{"compound": "ZnTe", "space_group": "F-43m", "system": "interstitial N", "method": "r2SCAN+rVV10", "remark": "this charge state isn't settled", "minimum N–Te interatomic distance in charge state +1 [Å]": 1.96}